Computed values

HSE06 on r²SCAN geometries gives an O atom (bonded to 3 Ga at 1.85 to 2.05 Å) in amorphous Ga-Zn oxide (Ga:Zn = 5:1) (defect-free, quenched sample 5) (remark: such values missed their lab check; a learned potential made the glass) a quadrupole coupling C_Q of ¹⁷O of 5.94 MHz.